{"formula": "Sr₄GeP₄", "sg": "P-43n, cubic", "xc": "r2SCAN+rVV10", "ρ [g/cm^3]": 3.74, "formation energy ΔEcp relative to the most competing phases [meV per atom]": -33, "cohesion energy [eV per atom]": 4.06}
{"formula": "SnVO₄", "sg": "Cmmm, orthorhombic", "xc": "r2SCAN+U", "ρ [g/cm^3]": 5.91, "formation energy ΔEcp relative to the most competing phases [meV per atom]": 27}